Computed values

gas-phase reaction Sn(OtBu)4 + HF → SnF(OtBu)3 + tBuOH by ωB97M-V//PBE0-D3(BJ) (remark: not checked against measurements; the saddle lies below the separated products; the reactants first form a complex; the barrier from the reactants' complex may be much higher) => one-step enthalpic barrier at 298 K, measured from the isolated reactants -24.1 kJ mol⁻¹, activation Gibbs energy ΔG‡ at 298 K and 1 bar for a single step, with separated reactants as the zero of energy 19 kJ mol⁻¹, activation Gibbs energy ΔG‡ at 500 K and 1 bar for a single step, with separated reactants as the zero of energy 49 kJ mol⁻¹, activation Gibbs energy ΔG‡ at 700 K and 1 bar for a single step, with separated reactants as the zero of energy 78 kJ mol⁻¹
gas-phase reaction W(CH3)6 → W(CH2)(CH3)4 + CH4 by RPBE//PBE0-D3(BJ) (remark: the same calculation in ωB97M-V missed its lab check on main-group barriers) => activation enthalpy at 298 K (one step) 124.7 kJ mol⁻¹
gas-phase reaction Lu(OEt)3 → LuH(OEt)2 + MeCHO by CCSD(T)//PBE0-D3(BJ) (remark: not checked against measurements; the saddle lies below the separated products) => enthalpy of activation at 298 K (one step) 131.9 kJ mol⁻¹
gas-phase reaction Zr(NMe2)4 + H2O → Zr(NMe2)3(OH) + HNMe2 by PBE0-D3(BJ) (remark: not checked against measurements; the reactants first form a complex; the barrier from the reactants' complex may be much higher) => one-step enthalpic barrier at 298 K, measured from the isolated reactants -31.8 kJ mol⁻¹, entropy of the transition state relative to the separated reactants at 298 K and 1 bar, single step -159 J/(mol K)
gas-phase reaction Ru(dmap)3 + H2O → Ru(OH)(dmap)2 + Hdmap, dmap: 1-dimethylamino-2-propoxo by ωB97M-V//PBE0-D3(BJ) (remark: not checked against measurements; the saddle lies below the separated products; the reactants first form a complex; the barrier from the reactants' complex may be much higher) => one-step enthalpic barrier at 298 K, measured from the isolated reactants -16.2 kJ mol⁻¹, activation Gibbs energy ΔG‡ at 298 K and 1 bar for a single step, with separated reactants as the zero of energy 27 kJ mol⁻¹, activation Gibbs energy ΔG‡ at 500 K and 1 bar for a single step, with separated reactants as the zero of energy 59 kJ mol⁻¹, activation Gibbs energy ΔG‡ at 700 K and 1 bar for a single step, with separated reactants as the zero of energy 91 kJ mol⁻¹
the gas-phase oxidative addition RhCl(CO)2 + Si2H6 → Rh(SiH3)2Cl(CO)2 by PBE0-D3(BJ)//ωB97X-D3(BJ) (remark: the same calculation in ωB97M-V missed its lab check on activation energies) => activation enthalpy at 298 K relative to the separated reactants on the singlet surface -78.2 kJ mol⁻¹
the gas-phase reaction CH3C(CH2)OH → CH2CCH2 + H2O by rev-vdW-DF2//PBE0-D3(BJ) (remark: the same calculation in ωB97M-V missed its lab check on main-group barriers) => activation enthalpy at 298 K (one step) 297.4 kJ mol⁻¹
the gas-phase reaction B(NEtMe)3 + NH3 → B(NH2)(NEtMe)2 + HNEtMe by r2SCAN-D4//PBE0-D3(BJ) (remark: not checked against measurements; the barrier from the reactants' complex may be much higher) => one-step enthalpic barrier at 298 K, measured from the isolated reactants 109.9 kJ mol⁻¹
the gas-phase reaction ZrCl3(OiPr) → ZrCl3(OH) + propene by CCSD(T)//PBE0-D3(BJ) (remark: not checked against measurements) => enthalpy of activation at 298 K (one step) 230.0 kJ mol⁻¹
gas-phase reaction Mo(iPr-amd)3 + H2 → MoH(iPr-amd)2 + HiPr-amd, iPr-amd: N,N'-diisopropylacetamidinato by ωB97M-V//PBE0-D3(BJ) (remark: not checked against measurements; the saddle lies below the separated products; oxidative addition wasn't searched) => one-step enthalpic barrier at 298 K, measured from the isolated reactants 102.4 kJ mol⁻¹, activation Gibbs energy ΔG‡ at 298 K and 1 bar for a single step, with separated reactants as the zero of energy 141 kJ mol⁻¹, activation Gibbs energy ΔG‡ at 500 K and 1 bar for a single step, with separated reactants as the zero of energy 167 kJ mol⁻¹, activation Gibbs energy ΔG‡ at 700 K and 1 bar for a single step, with separated reactants as the zero of energy 192 kJ mol⁻¹
gas-phase conversion of (C5H5)Ni(allyl) to (C5H5)NiH by Si₂H₆ with release of CH₂CHCH₂SiH₂SiH₃ by ωB97M-V//ωB97X-D3(BJ) (remark: not checked against measurements) => activation enthalpy at 298 K relative to the separated reactants on the triplet surface 99.9 kJ mol⁻¹
gas-phase reaction Hf(CH3O)(MeCp)2(CH3) → Hf(cyclo[C(CH2)CHCHCHCH])(MeCp)(CH3) + CH3OH by ωB97M(2)//PBE0-D3(BJ) (remark: the same calculation in ωB97M-V missed its lab check on main-group barriers; the saddle lies below the separated products) => activation enthalpy at 298 K (one step) 196.3 kJ mol⁻¹
gas-phase reaction Sb(NEt2)3 + H2O → Sb(NEt2)2(OH) + HNEt2 by ωB97M(2)//PBE0-D3(BJ) (remark: not checked against measurements; the barrier from the reactants' complex may be much higher) => one-step enthalpic barrier at 298 K, measured from the isolated reactants 20.5 kJ mol⁻¹
the gas-phase reaction MnCp2 + HF → MnCpF + CpH by CCSD(T)//PBE0-D3(BJ) (remark: not checked against measurements; a ground state's spin is unsure; the reactants first form a complex; the barrier from the reactants' complex may be much higher) => one-step enthalpic barrier at 298 K, measured from the isolated reactants 3.8 kJ mol⁻¹
gas-phase reaction Al(NHtBu)3 → Al(NH2)(NHtBu)2 + Me2C=CH2 by CCSD(T)//PBE0-D3(BJ) (remark: not checked against measurements) => enthalpy of activation at 298 K (one step) 280.3 kJ mol⁻¹
gas-phase reaction Ni(MeCp)2 + H2 → Ni(MeCp)H + MeCpH by PBE0-D3(BJ) (remark: not checked against measurements; the saddle lies below the separated products; oxidative addition wasn't searched) => one-step enthalpic barrier at 298 K, measured from the isolated reactants 134.7 kJ mol⁻¹, entropy of the transition state relative to the separated reactants at 298 K and 1 bar, single step -114 J/(mol K)
the gas-phase protolysis Rh(cod)Cp + N2H4 → Rh(NH2NH)(cod) + CpH, cod: 1,5-cyclooctadiene by ωB97M-V//ωB97X-D3(BJ) (remark: this method missed its lab check on activation energies) => activation enthalpy at 298 K relative to the separated reactants on the singlet surface 133.3 kJ mol⁻¹
gas-phase reaction CH3CH2OH + Si(NH2)(OSiH3)3 → NH3 + Si(OSiH3)3(OCH2CH3), second reactant: a molecular model of an amino group on oxide; surface modeled: silicon oxynitride by ωB97M-V//ωB97X-D3(BJ) (remark: not checked against measurements) => activation enthalpy at 298 K relative to the separated reactants on the singlet surface 56.0 kJ mol⁻¹
the gas-phase reaction Cu(NEtMe) → Cu(NHMe) + C2H4 by CCSD(T)//PBE0-D3(BJ) (remark: not checked against measurements) => enthalpy of activation at 298 K (one step) 219.4 kJ mol⁻¹
the gas-phase reaction SiI3OC(CH3)(CHC(CH3)(O)) → CH3C(O)CHCCH2 + SiI3OH by optB88-vdW//PBE0-D3(BJ) (remark: the same calculation in ωB97M-V missed its lab check on main-group barriers) => activation enthalpy at 298 K (one step) 271.3 kJ mol⁻¹
the gas-phase reaction TiCl4 + H2S → TiCl3(SH) + HCl by CCSD(T)//PBE0-D3(BJ) (remark: not checked against measurements; the barrier from the reactants' complex may be much higher) => one-step enthalpic barrier at 298 K, measured from the isolated reactants 91.2 kJ mol⁻¹
reaction of NbCl₅ with HI to form NbCl₄I and HCl in the gas phase by ωB97M-V//ωB97X-D3(BJ) (remark: this method missed its lab check on activation energies) => activation enthalpy at 298 K relative to the separated reactants on the singlet surface 31.5 kJ mol⁻¹
gas-phase reaction ZrCp2Cl2 + HF → ZrCp2FCl + HCl by ωB97M-V//PBE0-D3(BJ) (remark: not checked against measurements; the barrier from the reactants' complex may be much higher) => one-step enthalpic barrier at 298 K, measured from the isolated reactants 9.8 kJ mol⁻¹, activation Gibbs energy ΔG‡ at 298 K and 1 bar for a single step, with separated reactants as the zero of energy 56 kJ mol⁻¹, activation Gibbs energy ΔG‡ at 500 K and 1 bar for a single step, with separated reactants as the zero of energy 87 kJ mol⁻¹, activation Gibbs energy ΔG‡ at 700 K and 1 bar for a single step, with separated reactants as the zero of energy 119 kJ mol⁻¹
gas-phase reaction TeHF → Te + HF by CCSD(T)//PBE0-D3(BJ) (remark: not checked against measurements; the products need a change of spin) => enthalpy of activation at 298 K (one step) 183.9 kJ mol⁻¹